Computed values

We ran PBEsol ΔSCF on r2SCAN+rVV10 geometries on an S atom (in C2H6S; bonded to H and C, and to Zn of the surface; donating an H bond to S) of reacted EtSH (bonded to the surface, from which H2S came loose) on zinc-blende ZnS(110), with one H2S for each top Zn, a third of them split into SH and H (coverage 0.82 per nm²) (remark: its lab check passed, but had no case like this; the surface is metastable, as it has a lower form; other products may be lower) and found that its S 2p3/2 core ionization energy (relative to the vacuum level of the surface with no adsorbate, calibrated using one experimental peak) is 168.25 eV and its binding energy offset of the sulfur 2p3/2 photoemission peak from the substrate's own peak is 1.78 eV.